When a vacancy of Ga in wurtzite GaN [P63mc] (net spin 3 μB at charge 0 and 2 μB at charge -1) is calculated with HSE06 + one-dimensional multiphonon theory (remark: the spin is unsure; the carrier changes its orbital on the way; from an extrapolated curve; other routes probably dominate; such values missed their lab check badly, and real capture can be far faster), the direct multiphonon capture cross-section at 150 K (hole capture at charge -1) is 4e-19 cm², the direct multiphonon capture cross-section at 450 K (hole capture at charge -1) is 1.9e-18 cm², the direct multiphonon capture coefficient at 300 K (hole capture at charge -1) is 7.1e-12 cm³/s and the activation energy of the capture cross-section near 300 K (hole capture at charge -1) is 0.05 eV.